Formula  System  Method  Remark  Result
GaN  Be_i–B_Ga, charge +1, spin 1/2, about Cs symmetry, nucleus: Ga with 4 N at 1.91 to 2.11 Å and 1 Be at 2.54 Å, 3.45 Å from the atom with the most spin, mean of 2 alike  r²SCAN on HSE06 geometries  this charge is never the stable one  nuclear quadrupole coupling constant (NQCC) of gallium-69 40.1 MHz; local spin population from Voronoi analysis 0.007 electrons
beta-Ga2O3  Li_Ga–Ca_Ga, charge -2, spin 1/2, on the Ga site with 4 O at a mean 1.84 Å and the Ga site with 6 O at a mean 2.00 Å, about C1 symmetry, nucleus: Ga with 4 O at 1.78 to 1.89 Å, 3.01 Å from the atom with the most spin  DD-PBE0 on HSE06 geometries  the sign means little, as η is near 1  nuclear quadrupole coupling constant (NQCC) of gallium-69 25.6 MHz